DFT results

Task: estimate the HSE03 result for a (11-20)-oriented surface of Hf4ZnInC2 [P-6m2, hexagonal] (8.2 Å film).
Answer: vacuum work function 3.23 eV

Q: What does r2SCAN give for a (101)-oriented surface of Nb5AlSn2 [I4/mcm, tetragonal] (6.9 Å film)?
A: The vacuum work function is 3.99 eV.

Task: estimate the LDA result for a two-dimensional structure of Zr3Se4Te2.
Answer: vacuum work function 5.28 eV

Q: What does PBEsol give for a (11-20)-oriented surface of layered LiRhO2 (9.1 Å film)?
A: The vacuum work function is 4.36 eV.

Task: estimate the r2SCAN result for a (100)-oriented surface of Mg2ScSn3 [Cmmm, orthorhombic] (9.0 Å film).
Answer: vacuum work function 3.88 eV

Q: What does HSE06 give for a thin (100)-oriented layer of Ru4Ir4Co (about 8 Å thick (on the ordered crystal's own axes)) (remark: doubtful)?
A: The vacuum work function is 4.33 eV.

Task: estimate the HSE06 result for the (010) surface of La6Co2N [C2/m] (5.7 Å film).
Answer: vacuum work function 2.46 eV

Task: estimate the HSE06 result for a (110)-oriented surface of Ta5W [P4/mmm, tetragonal] (9.2 Å film).
Answer: vacuum work function 4.94 eV

Q: What does vdW-DF2 give for a (010)-oriented surface of Sc3TaNb2C6 [C2/m, monoclinic] (14.3 Å film)?
A: The vacuum work function is 4.17 eV.

Q: What does HSE06 give for a (100)-oriented surface of HfTi2N [Cmmm, orthorhombic] (9.1 Å film)?
A: The vacuum work function is 4.39 eV.

Q: What does PBEsol give for a (11-20)-oriented surface of ScZrSnC [P-6m2, hexagonal] (8.3 Å film)?
A: The vacuum work function is 3.38 eV.

Task: estimate the LDA result for the (110) surface of IrAu8 [I4/mmm] (12.2 Å film).
Answer: vacuum work function 5.12 eV

Task: estimate the HSE06 result for a (110)-oriented surface of TiV2Ir [Ama2, orthorhombic] (9.8 Å film).
Answer: vacuum work function 4.06 eV

Q: What does r2SCAN give for the (10-10) surface of La2IrAg [R-3m] (12.1 Å film) (remark: doubtful: the cells may differ in a second way, such as a distortion that only some of them made, so their differences needn't come from the stated change)?
A: The vacuum work function is 2.72 eV.

Q: What does r2SCAN+D3(BJ) give for a two-dimensional structure of Hf2TaS5Te [Cm, monoclinic] (2 layers) (remark: doubtful)?
A: The vacuum work function is 4.87 eV.

Q: What does r2SCAN give for a thin (110)-oriented layer of IrPtGe4 (about 8 Å thick, with Co for the outermost Ir)?
A: The vacuum work function is 4.84 eV.

Task: estimate the PBEsol result for a (11-20)-oriented surface of Zr2PbC MAX phase (6.7 Å film).
Answer: vacuum work function 3.37 eV

Task: estimate the HISS result for a (11-20)-oriented surface of VMoMnFeAl [R3m, rhombohedral] (8.1 Å film).
Answer: vacuum work function 4.75 eV

Task: estimate the LDA result for a sheet of SnGeBi4Se8 [Cm] (1 layer) (remark: doubtful).
Answer: vacuum work function 5.60 eV

Task: estimate the r2SCAN+D3(BJ)+SOC result for a (110)-oriented surface of SrCaAuAl [Amm2, orthorhombic] (6.2 Å film).
Answer: vacuum work function 3.10 eV

Task: estimate the PBEsol result for a thin (010)-oriented layer of Ti2Al (about 9 Å thick).
Answer: vacuum work function 4.44 eV

Task: estimate the r2SCAN result for a (010)-oriented surface of BaCaNi [P2_1/m, monoclinic] (8.3 Å film).
Answer: vacuum work function 2.45 eV

Task: estimate the HSEsol result for a two-dimensional structure of InSb2Se [R3m, rhombohedral] (3 layers) (remark: doubtful).
Answer: vacuum work function 5.44 eV

Q: What does r2SCAN+SOC give for the (11-20) surface of Ta4SnC2P [P-6m2] (6.5 Å film)?
A: The vacuum work function is 4.26 eV.